DFT results

HSE predicts that a La-on-Hf substitution complexed with a Si-on-Hf substitution in monoclinic HfO2 [P2_1/c] (remark: some electrons of La_Hf–Si_Hf(-3) may be the host's own) has a metastable (−3/−2) level relative to the valence band maximum of 5.15 eV and a metastable (−3/−2) level's depth below the conduction band minimum of 0.54 eV.

HSE predicts that a Si-on-Hf substitution complexed with a Si-on-Hf substitution in HfZrO4 [Pc] (ordered arrangement of the alloy atoms) (remark: some electrons of Si_Hf–Si_Hf(-2) may be the host's own) has a metastable (−2/−1) level relative to the valence band maximum of 4.38 eV and a metastable (−2/−1) level's depth below the conduction band minimum of 1.21 eV.

HSE predicts that a Si-on-Zr substitution complexed with an O self-interstitial in baddeleyite (ZrO2) has a metastable (−1/0) level relative to the valence band maximum of 2.80 eV, a metastable (−1/0) level's depth below the conduction band minimum of 2.41 eV, a metastable (−2/−1) level relative to the valence band maximum of 2.00 eV and a metastable (−2/−1) level's depth below the conduction band minimum of 3.21 eV.